DD-RSH-CAM gives N_{S} in stibnite Sb2S3 (4c Wyckoff site, 3 Sb neighbors, mean distance 2.75 Å) (remark: this charge state isn't settled) a r_min(N–S), charge state q = +5 of 1.50 Å, a displacement of N from the lattice site in charge state +5 of 0.59 Å, a r_min(N–S), charge state q = +4 of 1.51 Å, a displacement of N from the lattice site in charge state +4 of 0.45 Å, a r_min(N–S), charge state q = +3 of 1.61 Å and a displacement of N from the lattice site in charge state +3 of 0.32 Å.